crystal; space group; system; theory; remark; result
K2MoO4; Fd-3m; neutral O vacancy, 28-atom cell; r2SCAN; -; "mean outward shift of the defect site's first shell of neighbours 0.284 Å; largest shift of a host atom 0.285 Å"
TiVO₄(100) surface; P4̄2₁m; d_slab = 6.9 Å; PBE+U; doubtful: it includes the strain energy of another functional's geometry; surface energy 0.93 J/m²
PaPt₃; P6₃/mmc; -; PBEsol; -; "density of states within about 0.2 eV of the Fermi level 0.457 states/eV per atom; shear modulus (Hill average) 66.27 GPa; Young's modulus (Hill average) 181.4 GPa; elastic constant C11 375.9 GPa; elastic constant C12 193.8 GPa; elastic constant C13 159.8 GPa"
Sb₂SeTe₂; R3m; -; PBE+D3(BJ); -; "lattice constant a 4.193 Å; lattice constant c 29.09 Å; density 6.496 g/cm³; mean distance to the nearest neighbour 2.954 Å; mean spacing of the layers 9.698 Å"